Computed values

ZrNF (zirconium nitride fluoride) (#216), (110) surface, 7.3 Å thick film by PBEsol => electron affinity χ 2.02 eV
B3 aluminium phosphide (110), 7.8 Å thick film by HSE06@PBE => electron affinity χ 4.07 eV
α-stannous oxide, free-standing 2D crystal, number of layers: 3 by PBEsol+D3(BJ) => electron affinity χ 3.89 eV; vs lab value: SnO (P4/nmm): electron affinity = 3.8 eV (printed film about 4 nm thick, UPS)
Tl2O (thallous oxide) (#166), free-standing 2D crystal, number of layers: 4 by HSE06 => electron affinity χ 3.86 eV
ferroelectric sodium nitrite (010), 13.5 Å thick film by BLYP => electron affinity χ 3.97 eV
InGaAsBi (11-20) (#160), 8.8 Å thick film by PBEsol => electron affinity χ 3.89 eV
AlB3N2P2 (010) (#8), 4.6 Å thick film by PBE+D3 => electron affinity χ 5.01 eV
WMo2S3Se3 (#8), free-standing 2D crystal, layer count 1 by PBEsol (remark: doubtful) => electron affinity χ 3.78 eV
Al2O3 (aluminum oxide), film with its surfaces parallel to the (0001) planes, film thickness ~13 Å by HSE06@PBE => electron affinity χ 1.33 eV
SbInSeTe2 (#160), free-standing 2D crystal, layer count 1 by r²SCAN+D3(BJ) (remark: doubtful) => electron affinity χ 4.24 eV
wurtzite cadmium telluride (10-10) (#186), 11.9 Å thick film by PBEsol => electron affinity χ 4.01 eV; vs lab value: CdTe (cubic, F-43m): electron affinity = 4.28 eV
YAlO3 (yttrium orthoaluminate), film with its surfaces parallel to the (11-20) planes, ~8 Å thick, indexed on the ordered crystal's axes by PBE => electron affinity χ 2.41 eV
ordered Ga0.25Al0.75Sb (11-20) (#160), 10.9 Å thick film by BLYP+D3 => electron affinity χ 3.67 eV
B1 lead(II) sulfide (110), 8.5 Å thick film by PBE => electron affinity χ 3.25 eV; vs lab value: PbS (Fm-3m): electron affinity = 4.6 eV (300 K)
CdBiS2Cl (001) (#62), 18.8 Å thick film by PBEsol => electron affinity χ 4.11 eV
Ga2AlAs3, (11-20) film, about 8 Å thick ({110} on the underlying cubic axes), with N for the outermost As by LDA => electron affinity χ 4.85 eV